Computed values

When Cu2Sn [P4/nmm] is calculated with PET-OMat-S (machine-learned potential), the volume per atom is 16.2 Å³ per atom.